First-principles data

According to r2SCAN, Y2Ta2GeSi [P4mm] has a volume per atom of 20.9 Å³ per atom.